| Crystal | Symmetry | Functional | Result | observed |
|---|---|---|---|---|
| tetragonal BaSc2Cu3 | I4/mmm | r²SCAN | volume 25.7 Å³ per atom | - |
| tetragonal BaZrN2 | P4/nmm | r²SCAN | density 5.83 g/cm³; energy above competing phases -136 meV/atom; cohesive energy 5.86 eV/atom | - |
| tetragonal ThNi2 | I4/mmm | PBE | density 10.78 g/cm³; energy above competing phases 4 meV/atom; cohesive energy 5.72 eV/atom; states at Fermi level 0.42 per eV per atom | - |
| hexagonal KCu2Si | P63/mmc | r²SCAN | calculated band gap 0.00 eV | - |
| olivine-type LiScSiO4 | - | r²SCAN | formation energy -3.23 eV per atom | - |
| rhombohedral Rb2ThB6O12 | R-3 | r2SCAN+rVV10 | density 3.89 g/cm³; cohesive energy 6.62 eV/atom | - |
| Cs2NaAgH4 | I-4 | r²SCAN | volume 21.3 Å³ per atom | - |
| cubic Ba2BiNiO6 | Fm-3m | r²SCAN | net magnetic moment 0.00 μB per atom | - |
| cubic ScF3 | - | r2SCAN+rVV10 | density 2.60 g/cm³; cohesive energy 5.99 eV/atom | density 2.5 g/cm³, cohesive energy 5.86 eV per atom (heats of formation) |
| tetragonal Ir2SiB2 | I4/mmm | PBE | calculated band gap 0.00 eV | - |
| tetragonal ordered Ba0.5Sr0.5O | P4/nmm | r2SCAN, with faces that PET-OMat relaxed and DFT didn't | formation energy of a 5 nm particle, from slabs that a learned potential alone relaxed -2.785 eV per atom | - |
| Cs2PbI2Cl2 | I4/mmm | r2SCAN+rVV10 | formation energy -1.68 eV per atom | - |
| InAs with 47% GaAs, doped with 10^19.9 cm⁻³ Mg, grown at 900 °C with anion share 0.65 and 10^−1 bar of hydrogen, annealed at 400 °C | - | VASP (PBEsol with hybrid band edges) | log10 of the holes per cm³ 19.21; acceptor level 0.0173 eV; supersaturation 0.0774 eV | - |
| K2PtCl6-type Rb2ZrI6 | - | r2SCAN+rVV10 | volume 42.2 Å³ per atom | - |
| tetragonal CaLu3O2N2 | P4/mmm | PBE | formation energy -2.27 eV per atom | - |
| GaN: GaN with 1 C, 1 Mg and 1 H added, and 1 Ga and 2 N removed, structure 84433e | - | Our DFT code (PBEsol) | energy from the start -0.36 eV | - |